Relaxed structures from a DFT study of the reaction AlMe2(OiPr) → AlMe(OiPr)* + Me* (dissociative adsorption) on bare anatase TiO2(101)

They can include metastable forms, forms that only their symmetry keeps from distorting, and reference structures, such as a clean host or a free molecule. Many lattices were held, and may come from another functional. Learned potentials proposed many of the starting structures, and made any amorphous part.

A slab (1 Al, 5 C, 13 H, 97 O and 48 Ti atoms), relaxed in r2SCAN+rVV10 with the first 36 atoms held:
164
Lattice="11.3252 0 0 0 10.2475 0 0 0 30" pbc="T T F"
O 3.773 1.525 6
O 7.548 1.525 6
O 11.323 1.525 6
O 1.886 6.649 6
O 5.661 6.649 6
O 9.436 6.649 6
O 1.886 3.627 6.66
O 5.661 3.627 6.66
O 9.436 3.627 6.66
O 3.773 8.751 6.66
O 7.548 8.751 6.66
O 11.323 8.751 6.66
Ti 3.774 3.12 6.878
Ti 7.549 3.12 6.878
Ti 11.324 3.12 6.878
Ti 1.886 8.243 6.878
Ti 5.661 8.243 6.878
Ti 9.436 8.243 6.878
Ti 3.773 0.345 7.408
Ti 7.548 0.345 7.408
Ti 11.323 0.345 7.408
O 3.773 5.083 7.402
O 7.548 5.083 7.402
O 11.324 5.083 7.402
Ti 1.885 5.469 7.408
Ti 5.66 5.469 7.408
Ti 9.435 5.469 7.408
O 1.886 10.207 7.402
O 5.661 10.207 7.402
O 9.436 10.207 7.402
O 3.774 2.171 8.378
O 7.549 2.171 8.378
O 11.324 2.171 8.378
O 1.886 7.295 8.378
O 5.661 7.295 8.378
O 9.436 7.295 8.378
O 1.887 5.049 9.449
O 9.434 5.048 9.447
O 5.662 5.046 9.453
O -0.001 10.158 9.467
O 3.773 10.159 9.466
O 7.548 10.161 9.456
Ti 3.777 1.638 10.315
Ti 0.001 1.65 10.319
Ti 7.542 1.672 10.323
Ti 1.89 6.809 10.309
Ti 5.657 6.799 10.322
Ti 9.436 6.811 10.31
O 1.886 2.065 10.369
O 5.661 2.07 10.372
O 9.437 2.066 10.367
O 3.772 7.199 10.38
O 7.55 7.198 10.375
O 11.324 7.198 10.377
O 3.773 3.569 10.935
O 7.549 3.565 10.937
O 11.324 3.566 10.922
Ti 1.891 3.935 10.972
Ti 5.651 3.95 10.989
Ti 9.442 3.937 10.968
O 1.884 8.688 10.967
O 5.663 8.689 10.964
O 9.436 8.689 10.959
Ti 0 9.071 11.039
Ti 7.545 9.081 11
Ti 3.775 9.069 11.067
O 3.777 0.622 11.85
O 7.548 0.613 11.847
O 1.887 5.742 11.842
O 5.654 5.741 11.847
O 9.442 5.74 11.84
O 11.323 0.612 11.858
O 1.871 3.54 12.937
O 9.45 3.535 12.936
O 5.664 3.548 12.957
O 11.32 8.649 13.008
O 3.77 8.67 13.002
O 7.553 8.662 12.978
Ti 3.782 0.144 13.829
Ti 0.003 0.16 13.827
Ti 7.532 0.2 13.823
Ti 5.655 5.335 13.804
Ti 1.895 5.365 13.75
Ti 9.437 5.359 13.75
O 1.883 0.576 13.858
O 5.664 0.577 13.868
O 9.439 0.576 13.858
O 3.773 5.713 13.895
O 7.55 5.721 13.859
O 11.322 5.708 13.891
O 3.779 2.093 14.39
O 7.544 2.079 14.408
Ti 1.9 2.449 14.428
Ti 9.441 2.449 14.427
O 5.664 7.207 14.442
O 0 2.07 14.461
Ti 5.646 2.481 14.473
O 1.882 7.196 14.472
O 9.434 7.195 14.468
Ti 7.539 7.608 14.5
Ti 0.001 7.579 14.607
Ti 3.779 7.572 14.677
O 1.909 4.232 15.309
O 9.404 4.229 15.31
O 5.672 4.234 15.351
O 0.003 9.371 15.392
O 3.781 9.418 15.395
O 7.544 9.375 15.376
O 1.985 2 16.407
O 5.64 1.984 16.431
O 9.363 1.995 16.409
O 7.499 7.147 16.445
O 11.32 7.138 16.522
O 3.798 7.196 16.495
Ti 1.909 3.94 17.197
Ti 9.453 3.915 17.201
O 11.319 4.287 17.22
Ti 5.663 3.828 17.372
O 3.768 4.195 17.417
O 7.569 4.172 17.405
Ti 0.013 8.909 17.417
Ti 3.78 8.86 17.431
Ti 7.534 8.963 17.415
O 1.89 9.372 17.428
O 9.442 9.367 17.413
O 5.663 9.352 17.478
Ti 1.908 1.042 17.883
Ti 9.446 1.031 17.88
Ti 5.632 1.066 17.945
Ti 7.534 6.179 17.929
O 9.402 5.687 18.033
O 0.005 0.546 18.126
O 1.888 5.678 18.069
Ti 0.011 6.131 18.15
O 3.747 0.617 18.199
O 7.575 0.587 18.17
O 5.695 5.643 18.173
Ti 3.79 6.045 18.421
O 1.523 2.743 18.757
O 5.678 2.666 18.805
O 9.807 2.7 18.776
O 7.582 7.77 18.819
O 0.012 7.798 18.885
O 3.762 7.817 18.906
Al 0.01 3.113 19.705
O 11.216 4.929 19.871
H 3.863 4.158 20.306
C 3.721 5.242 20.336
H 8.631 4.468 20.459
H 10.082 6.522 20.502
H 2.754 5.48 20.79
C 10.439 5.579 20.93
H 4.522 5.706 20.921
H 0.612 1.085 21.113
C 0.134 2.048 21.334
C 9.23 4.753 21.329
H 10.498 1.814 21.802
H 0.855 6.534 21.762
H 9.522 3.84 21.855
H 8.6 5.341 22.001
H 0.757 2.526 22.097
C 0.035 5.892 22.09
H 0.452 4.973 22.512
H 10.808 6.414 22.876

A slab (1 Al, 5 C, 13 H, 97 O and 48 Ti atoms), relaxed in r2SCAN+rVV10 with the first 36 atoms held:
164
Lattice="11.3252 0 0 0 10.2475 0 0 0 30" pbc="T T F"
O 3.773 1.525 6
O 7.548 1.525 6
O 11.323 1.525 6
O 1.885 6.649 6
O 5.661 6.649 6
O 9.436 6.649 6
O 1.886 3.627 6.66
O 5.661 3.627 6.66
O 9.436 3.627 6.66
O 3.773 8.751 6.66
O 7.548 8.751 6.66
O 11.323 8.751 6.66
Ti 3.774 3.12 6.878
Ti 7.549 3.12 6.878
Ti 11.324 3.12 6.878
Ti 1.886 8.243 6.878
Ti 5.661 8.243 6.878
Ti 9.436 8.243 6.878
Ti 3.773 0.345 7.408
Ti 7.548 0.345 7.408
Ti 11.323 0.345 7.408
O 3.773 5.083 7.402
O 7.548 5.083 7.402
O 11.323 5.083 7.402
Ti 1.885 5.469 7.408
Ti 5.66 5.469 7.408
Ti 9.435 5.469 7.408
O 1.886 10.207 7.402
O 5.661 10.207 7.402
O 9.436 10.207 7.402
O 3.773 2.171 8.378
O 7.549 2.171 8.378
O 11.324 2.171 8.378
O 1.886 7.295 8.378
O 5.661 7.295 8.378
O 9.436 7.295 8.378
O 5.661 5.041 9.447
O 1.886 5.042 9.452
O 9.437 5.041 9.452
O 3.771 10.162 9.45
O 7.551 10.162 9.45
O 11.324 10.157 9.461
Ti -0.001 1.652 10.317
Ti 3.773 1.669 10.321
Ti 7.549 1.668 10.32
Ti 1.886 6.793 10.321
Ti 5.662 6.793 10.32
Ti 9.438 6.792 10.321
O 1.884 2.065 10.372
O 5.661 2.067 10.367
O 9.438 2.065 10.373
O 3.773 7.193 10.37
O 7.549 7.193 10.37
O 11.324 7.192 10.373
O 3.772 3.563 10.937
O 7.55 3.564 10.936
O 11.324 3.562 10.937
O 5.661 8.687 10.947
Ti 1.881 3.947 10.988
Ti 5.661 3.947 10.984
Ti 9.441 3.946 10.988
O 1.885 8.686 10.951
O 9.438 8.686 10.95
Ti 3.773 9.074 10.99
Ti 7.549 9.073 10.991
Ti 11.323 9.063 11.022
O 3.775 0.608 11.842
O 7.547 0.608 11.842
O 1.878 5.734 11.847
O 5.661 5.73 11.839
O 9.444 5.735 11.847
O -0.001 0.6 11.85
O 1.885 3.531 12.953
O 5.661 3.527 12.951
O 9.436 3.531 12.953
O 11.324 8.636 13.003
O 3.763 8.652 12.96
O 7.56 8.652 12.959
Ti 3.773 0.189 13.813
Ti 7.547 0.19 13.811
Ti 11.323 0.159 13.805
Ti 1.884 5.319 13.806
Ti 5.662 5.313 13.804
Ti 9.44 5.319 13.807
O 1.883 0.569 13.858
O 5.66 0.571 13.857
O 9.438 0.569 13.856
O 3.77 5.701 13.858
O 7.552 5.7 13.857
O 11.324 5.706 13.887
O 3.773 2.068 14.426
O 7.549 2.068 14.426
O 11.323 2.068 14.422
O 5.661 7.197 14.409
Ti 1.876 2.46 14.467
Ti 5.66 2.469 14.475
Ti 9.444 2.459 14.467
O 1.885 7.185 14.476
O 9.437 7.185 14.476
Ti 3.775 7.593 14.482
Ti 7.548 7.594 14.481
Ti -0.001 7.57 14.596
O 1.876 4.218 15.34
O 5.661 4.222 15.337
O 9.446 4.218 15.341
O 7.55 9.353 15.349
O 3.771 9.354 15.35
O 11.322 9.369 15.378
O 1.885 1.976 16.417
O 5.66 1.97 16.428
O 9.437 1.976 16.416
O 3.82 7.112 16.422
O 7.501 7.111 16.421
O -0.001 7.141 16.548
Ti 9.403 3.822 17.35
Ti 1.918 3.822 17.35
Ti 5.66 3.789 17.384
O 3.786 4.185 17.351
O 7.535 4.185 17.35
O 11.323 4.241 17.42
Ti 3.77 8.94 17.389
Ti 7.548 8.94 17.388
Ti 11.321 8.943 17.367
O 1.886 9.336 17.391
O 5.66 9.33 17.387
O 9.433 9.338 17.389
Ti 1.883 1.045 17.926
Ti 5.66 1.027 17.932
Ti 9.436 1.045 17.925
Ti 3.796 6.161 17.915
Ti 7.526 6.161 17.914
O 1.932 5.658 18.084
O 9.388 5.658 18.082
Ti 11.324 6.052 18.12
O 3.772 0.531 18.155
O 7.547 0.532 18.155
O 11.322 0.556 18.155
O 5.66 5.626 18.171
O 5.659 2.632 18.802
O 1.901 2.657 18.781
O 9.419 2.658 18.781
O 3.776 7.756 18.793
O 7.544 7.757 18.791
O 11.316 7.893 18.898
H 0.001 3.732 20.028
O 11.32 5.785 20.08
Al 11.307 7.535 20.695
C 0.001 4.517 20.789
H 2.15 4.52 20.971
H 9.177 4.511 20.981
H 8.738 7.6 21.047
H 2.545 7.6 21.075
C 1.666 8.068 21.529
C 9.614 8.052 21.521
H 9.469 9.14 21.468
H 1.818 9.153 21.453
C 1.269 4.422 21.61
C 10.061 4.415 21.615
H 1.316 3.448 22.104
H 10.02 3.439 22.107
H 1.301 5.202 22.377
H 10.03 5.193 22.384
H 1.683 7.838 22.601
H 9.584 7.799 22.588

A slab (1 Al, 5 C, 13 H, 97 O and 48 Ti atoms), relaxed in r2SCAN+rVV10 with the first 36 atoms held:
164
Lattice="11.3252 0 0 0 10.2475 0 0 0 30" pbc="T T F"
O 3.773 1.525 6
O 7.548 1.525 6
O 11.323 1.525 6
O 1.885 6.649 6
O 5.661 6.649 6
O 9.436 6.649 6
O 1.886 3.627 6.66
O 5.661 3.627 6.66
O 9.436 3.627 6.66
O 3.773 8.751 6.66
O 7.548 8.751 6.66
O 11.323 8.751 6.66
Ti 3.774 3.12 6.878
Ti 7.549 3.12 6.878
Ti 11.324 3.12 6.878
Ti 1.886 8.243 6.878
Ti 5.661 8.243 6.878
Ti 9.436 8.243 6.878
Ti 3.773 0.345 7.408
Ti 7.548 0.345 7.408
Ti 11.323 0.345 7.408
O 3.773 5.083 7.402
O 7.548 5.083 7.402
O 11.323 5.083 7.402
Ti 1.885 5.469 7.408
Ti 5.66 5.469 7.408
Ti 9.435 5.469 7.408
O 1.886 10.207 7.402
O 5.661 10.207 7.402
O 9.436 10.207 7.402
O 3.773 2.171 8.378
O 7.549 2.171 8.378
O 11.324 2.171 8.378
O 1.886 7.295 8.378
O 5.661 7.295 8.378
O 9.436 7.295 8.378
O 7.549 10.165 9.447
O 1.886 5.034 9.461
O 5.659 5.039 9.45
O 9.438 5.038 9.45
O -0.001 10.166 9.451
O 3.773 10.166 9.451
Ti 0 1.67 10.321
Ti 3.773 1.67 10.321
Ti 7.549 1.67 10.32
Ti 1.886 6.776 10.316
Ti 5.661 6.793 10.32
Ti 9.437 6.793 10.321
O 1.886 2.069 10.373
O 5.661 2.07 10.371
O 9.437 2.07 10.37
O 0.001 7.189 10.373
O 3.772 7.19 10.372
O 7.549 7.192 10.367
O 7.549 3.564 10.947
O 1.886 8.687 10.937
O 5.66 8.688 10.938
O 9.438 8.688 10.937
O 0 3.563 10.95
O 3.772 3.563 10.95
Ti 1.886 3.939 11.024
Ti 5.66 3.951 10.991
Ti 9.437 3.95 10.99
Ti 0.003 9.071 10.988
Ti 3.769 9.071 10.988
Ti 7.548 9.071 10.984
O 0.007 0.611 11.846
O 3.765 0.612 11.846
O 7.549 0.607 11.839
O 5.663 5.733 11.842
O 9.434 5.733 11.842
O 1.886 5.725 11.85
O 1.886 3.514 13.002
O 5.65 3.53 12.959
O 9.447 3.53 12.959
O 0 8.656 12.953
O 3.772 8.656 12.953
O 7.549 8.652 12.95
Ti 0.001 0.197 13.806
Ti 3.771 0.197 13.806
Ti 7.549 0.191 13.803
Ti 1.886 5.286 13.804
Ti 5.661 5.316 13.811
Ti 9.436 5.316 13.811
O 1.886 0.584 13.887
O 5.658 0.578 13.857
O 9.44 0.579 13.858
O 0.001 5.696 13.856
O 3.771 5.695 13.856
O 7.549 5.697 13.856
O 7.549 2.075 14.408
O 1.886 7.193 14.424
O 5.66 7.194 14.426
O 9.437 7.194 14.427
O -0.001 2.063 14.474
O 3.773 2.064 14.474
Ti 5.662 2.472 14.481
Ti 9.435 2.472 14.481
Ti 0.007 7.586 14.467
Ti 3.765 7.586 14.467
Ti 7.549 7.595 14.474
Ti 1.886 2.448 14.596
O 5.66 4.232 15.348
O 9.438 4.232 15.349
O 0.007 9.344 15.341
O 3.764 9.344 15.34
O 7.55 9.348 15.337
O 1.885 4.247 15.377
O 5.707 1.99 16.42
O 9.39 1.991 16.421
O 3.774 7.103 16.417
O 7.548 7.096 16.427
O 11.324 7.104 16.417
O 1.885 2.02 16.546
Ti 11.292 8.949 17.35
Ti 1.886 3.826 17.363
Ti 5.66 3.819 17.387
Ti 9.438 3.82 17.387
O 3.776 4.217 17.387
O 7.549 4.209 17.386
O 11.322 4.216 17.39
Ti 3.804 8.949 17.35
Ti 7.548 8.916 17.384
O 5.674 9.312 17.35
O 9.423 9.312 17.352
O 1.886 9.368 17.419
Ti 5.683 1.039 17.914
Ti 9.413 1.04 17.915
Ti -0.001 6.173 17.926
Ti 3.773 6.172 17.926
Ti 7.548 6.153 17.93
O 3.82 0.537 18.085
O 11.277 0.538 18.084
Ti 1.885 0.935 18.12
O 7.548 0.506 18.17
O 1.886 5.683 18.152
O 5.661 5.658 18.155
O 9.436 5.659 18.153
O 5.665 2.636 18.79
O 9.432 2.636 18.791
O 3.788 7.784 18.782
O 7.548 7.758 18.801
O 11.309 7.784 18.782
O 1.89 2.775 18.894
H 1.899 8.868 20.025
O 1.884 0.674 20.082
Al 1.903 2.425 20.693
C 1.892 9.652 20.788
H 10.662 2.627 21.01
H 11.069 9.64 20.969
H 4.04 9.664 20.979
H 4.47 2.426 21.081
H 3.786 4.017 21.36
C 3.603 2.943 21.504
C 0.23 2.991 21.527
H 0.163 4.088 21.538
C 0.624 9.542 21.608
C 3.158 9.559 21.614
H 0.582 8.563 22.093
H 3.207 8.584 22.104
H 0.588 0.068 22.381
H 3.182 0.089 22.384
H 0.159 2.679 22.576
H 3.611 2.779 22.588

A slab (1 Al, 5 C, 13 H, 97 O and 48 Ti atoms), relaxed in r2SCAN+rVV10 with the first 36 atoms held:
164
Lattice="11.3252 0 0 0 10.2475 0 0 0 30" pbc="T T F"
O 3.773 1.525 6
O 7.548 1.525 6
O 11.323 1.525 6
O 1.885 6.649 6
O 5.661 6.649 6
O 9.436 6.649 6
O 1.886 3.627 6.66
O 5.661 3.627 6.66
O 9.436 3.627 6.66
O 3.773 8.751 6.66
O 7.548 8.751 6.66
O 11.323 8.751 6.66
Ti 3.774 3.12 6.878
Ti 7.549 3.12 6.878
Ti 11.324 3.12 6.878
Ti 1.886 8.243 6.878
Ti 5.661 8.243 6.878
Ti 9.436 8.243 6.878
Ti 3.773 0.345 7.408
Ti 7.548 0.345 7.408
Ti 11.323 0.345 7.408
O 3.773 5.083 7.402
O 7.548 5.083 7.402
O 11.323 5.083 7.402
Ti 1.885 5.469 7.408
Ti 5.66 5.469 7.408
Ti 9.435 5.469 7.408
O 1.886 10.207 7.402
O 5.661 10.207 7.402
O 9.436 10.207 7.402
O 3.773 2.171 8.378
O 7.549 2.171 8.378
O 11.324 2.171 8.378
O 1.886 7.295 8.378
O 5.661 7.295 8.378
O 9.436 7.295 8.378
O 1.886 5.048 9.443
O 5.663 5.046 9.447
O 9.434 5.044 9.447
O 3.775 10.155 9.467
O 7.548 10.16 9.456
O 11.324 10.158 9.457
Ti 3.779 1.64 10.317
Ti 7.548 1.668 10.323
Ti 11.32 1.664 10.322
Ti 1.888 6.809 10.305
Ti 5.661 6.799 10.318
Ti 9.435 6.8 10.319
O 1.887 2.062 10.367
O 5.661 2.063 10.372
O 9.436 2.065 10.371
O 0 7.199 10.369
O 3.772 7.199 10.373
O 7.549 7.2 10.369
O 3.775 3.566 10.92
O 7.548 3.565 10.93
O 11.324 3.564 10.924
Ti 1.893 3.934 10.965
Ti 5.654 3.947 10.982
Ti 9.436 3.95 10.981
O 1.886 8.687 10.964
O 5.662 8.688 10.962
O 9.437 8.689 10.959
Ti 7.548 9.078 11.002
Ti 11.323 9.076 11.007
Ti 3.776 9.064 11.052
O 7.55 0.611 11.847
O 11.323 0.609 11.849
O 1.892 5.739 11.833
O 5.654 5.74 11.839
O 9.439 5.737 11.837
O 3.774 0.609 11.857
O 1.889 3.534 12.923
O 5.655 3.541 12.94
O 9.44 3.539 12.947
O 3.772 8.647 13.012
O 0 8.653 12.987
O 7.546 8.659 12.978
Ti 1.889 5.366 13.741
Ti 3.783 0.144 13.822
Ti 7.548 0.197 13.824
Ti 11.316 0.188 13.824
Ti 5.663 5.336 13.794
Ti 9.435 5.333 13.798
O 7.55 5.727 13.847
O 1.889 0.57 13.86
O 5.661 0.573 13.866
O 9.437 0.576 13.867
O 0 5.724 13.855
O 3.772 5.717 13.885
O -0.001 2.077 14.413
O 3.774 2.081 14.412
O 7.55 2.08 14.413
Ti 1.898 2.45 14.418
Ti 5.652 2.476 14.458
Ti 9.436 2.483 14.469
O 1.883 7.191 14.486
O 5.663 7.197 14.477
O 9.436 7.203 14.452
Ti 7.548 7.608 14.507
Ti 11.318 7.604 14.529
Ti 3.779 7.566 14.656
O 1.87 4.231 15.285
O 5.686 4.235 15.317
O 9.429 4.24 15.328
O 0.004 9.371 15.375
O 3.776 9.376 15.398
O 7.549 9.372 15.372
O 1.88 2.011 16.411
O 5.66 2.002 16.403
O 9.44 2.002 16.423
O 3.784 7.14 16.54
O 7.57 7.139 16.453
O 11.279 7.141 16.483
Ti 1.898 3.95 17.179
Ti 5.654 3.863 17.336
O 7.551 4.242 17.347
O 11.315 4.245 17.324
O 3.781 4.283 17.272
Ti 9.436 3.844 17.365
Ti 3.778 8.912 17.415
Ti 0.007 8.976 17.426
Ti 7.546 8.971 17.421
O 5.656 9.345 17.441
O 1.893 9.41 17.417
O 9.449 9.364 17.437
Ti 1.913 1.093 17.913
Ti 5.647 1.081 17.915
Ti 9.442 1.077 17.934
Ti 7.555 6.185 17.946
O 1.864 5.685 18.049
Ti 11.299 6.188 17.996
O 7.547 0.576 18.147
O 0.021 0.603 18.17
O 3.771 0.594 18.155
O 5.687 5.684 18.165
O 9.429 5.667 18.186
Ti 3.781 6.117 18.256
O 5.632 2.693 18.762
O 9.441 2.685 18.793
O 1.988 2.807 18.779
O 0.03 7.81 18.838
O 7.548 7.79 18.825
O 3.738 7.819 18.886
O 3.592 5.088 20.008
H 11.109 4.432 20.075
Al 2.274 3.774 20.327
H 6.304 4.959 20.608
H 0.743 5.874 20.556
C 0.617 4.791 20.697
H 5.23 7.263 20.821
H 3.766 1.83 21.118
H 5.432 3.52 21.15
C 5.589 4.58 21.343
C 4.292 5.36 21.276
H 3.565 7.396 21.416
C 2.907 2.366 21.54
C 4.498 6.84 21.514
H 2.103 1.625 21.655
H 0.256 4.675 21.726
H 3.619 4.986 22.061
H 6.03 4.7 22.337
H 4.878 6.972 22.53
H 3.184 2.676 22.552

A slab (1 Al, 5 C, 13 H, 97 O and 48 Ti atoms), relaxed in r2SCAN+rVV10 with the first 36 atoms held:
164
Lattice="11.3252 0 0 0 10.2475 0 0 0 30" pbc="T T F"
O 3.773 1.525 6
O 7.548 1.525 6
O 11.323 1.525 6
O 1.886 6.649 6
O 5.661 6.649 6
O 9.436 6.649 6
O 1.886 3.627 6.66
O 5.661 3.627 6.66
O 9.436 3.627 6.66
O 3.773 8.751 6.66
O 7.548 8.751 6.66
O 11.323 8.751 6.66
Ti 3.774 3.12 6.878
Ti 7.549 3.12 6.878
Ti 11.324 3.12 6.878
Ti 1.886 8.243 6.878
Ti 5.661 8.243 6.878
Ti 9.436 8.243 6.878
Ti 3.773 0.345 7.408
Ti 7.548 0.345 7.408
Ti 11.323 0.345 7.408
O 3.773 5.083 7.402
O 7.548 5.083 7.402
O 11.324 5.083 7.402
Ti 1.885 5.469 7.408
Ti 5.66 5.469 7.408
Ti 9.435 5.469 7.408
O 1.886 10.207 7.402
O 5.661 10.207 7.402
O 9.436 10.207 7.402
O 3.774 2.171 8.378
O 7.549 2.171 8.378
O 11.324 2.171 8.378
O 1.886 7.295 8.378
O 5.661 7.295 8.378
O 9.436 7.295 8.378
O 5.659 5.039 9.45
O 9.438 5.039 9.45
O 7.549 10.165 9.448
O 1.886 5.034 9.46
O -0.001 10.166 9.452
O 3.773 10.165 9.451
Ti 0 1.67 10.321
Ti 3.773 1.671 10.321
Ti 7.549 1.671 10.32
Ti 1.887 6.779 10.316
Ti 5.661 6.794 10.321
Ti 9.438 6.794 10.321
O 1.887 2.07 10.372
O 5.661 2.071 10.369
O 9.437 2.07 10.37
O 0.001 7.191 10.371
O 3.772 7.191 10.371
O 7.549 7.194 10.366
O 7.549 3.564 10.947
O 1.886 8.687 10.939
O 5.66 8.688 10.939
O 9.438 8.688 10.939
O 0 3.563 10.95
O 3.772 3.563 10.95
Ti 1.886 3.94 11.021
Ti 5.66 3.951 10.99
Ti 9.437 3.951 10.99
Ti 0.003 9.071 10.989
Ti 3.769 9.072 10.989
Ti 7.548 9.072 10.984
O 0.007 0.612 11.846
O 3.766 0.613 11.846
O 7.549 0.608 11.839
O 1.886 5.727 11.848
O 5.663 5.735 11.841
O 9.435 5.734 11.841
O 1.887 3.516 13
O 5.65 3.531 12.958
O 9.447 3.531 12.958
O 0 8.657 12.954
O 3.774 8.657 12.955
O 7.549 8.652 12.952
Ti 0.001 0.198 13.806
Ti 3.771 0.197 13.807
Ti 7.548 0.193 13.804
Ti 1.887 5.289 13.801
Ti 5.663 5.318 13.811
Ti 9.437 5.318 13.81
O 1.887 0.585 13.885
O 5.658 0.579 13.857
O 9.44 0.58 13.858
O 0.002 5.698 13.854
O 3.772 5.697 13.855
O 7.55 5.701 13.854
O 7.549 2.076 14.407
O 1.887 7.194 14.425
O 5.661 7.194 14.43
O 9.438 7.195 14.43
O 0 2.065 14.472
O 3.773 2.065 14.473
Ti 5.661 2.474 14.48
Ti 9.434 2.474 14.48
Ti 0.008 7.587 14.47
Ti 3.765 7.587 14.47
Ti 7.55 7.597 14.475
Ti 1.886 2.449 14.592
O 5.662 4.234 15.346
O 9.438 4.235 15.347
O 0.009 9.346 15.341
O 3.763 9.346 15.342
O 7.549 9.35 15.337
O 1.886 4.25 15.373
O 5.707 1.994 16.419
O 9.392 1.995 16.42
O 0.002 7.106 16.42
O 3.773 7.106 16.42
O 7.549 7.099 16.429
O 1.885 2.023 16.543
Ti 1.888 3.835 17.354
Ti 5.661 3.825 17.386
Ti 9.439 3.824 17.387
O 3.778 4.225 17.381
O 7.55 4.215 17.384
O 11.322 4.222 17.385
Ti 7.548 8.92 17.385
Ti 3.803 8.954 17.354
Ti 11.294 8.954 17.353
O 5.673 9.316 17.352
O 9.424 9.316 17.351
O 1.886 9.375 17.422
Ti 5.683 1.044 17.914
Ti 9.415 1.043 17.914
Ti 0 6.176 17.929
Ti 3.774 6.177 17.93
Ti 7.55 6.157 17.933
O 3.819 0.542 18.088
O 11.277 0.542 18.086
Ti 1.886 0.945 18.119
O 7.549 0.51 18.17
O 1.887 5.685 18.156
O 5.662 5.662 18.159
O 9.437 5.661 18.158
O 5.665 2.641 18.789
O 9.432 2.64 18.79
O 3.787 7.79 18.785
O 7.55 7.763 18.802
O 11.309 7.789 18.784
O 1.896 2.787 18.885
H 1.869 8.897 20.041
O 1.881 0.703 20.086
Al 1.899 2.46 20.685
C 1.874 9.686 20.799
H 4.469 2.521 21.043
H 10.656 2.655 21.019
H 4.023 9.666 20.983
H 11.05 9.695 20.984
H 3.739 4.072 21.428
H 0.15 4.154 21.431
C 3.593 2.985 21.505
C 0.227 3.059 21.498
C 0.607 9.6 21.622
C 3.141 9.581 21.622
H 0.557 8.63 22.124
H 3.178 8.609 22.12
H 0.578 0.139 22.382
H 3.18 0.117 22.384
H 0.172 2.821 22.567
H 3.619 2.755 22.577
